Calculated properties

At the r²SCAN+rVV10 level, a single O adatom on the Nb(110) surface shows a nearest Nb neighbor distance at the minimum-energy binding site of 2.02 Å, a Δz from the clean surface's topmost atom, at the most stable binding site of 1.14 Å, a Bader charge at the lowest-energy site of -1.24 e and an adatom local spin magnetic moment, magnitude, by Hirshfeld analysis at the energetically most favorable site of 0.00 μB.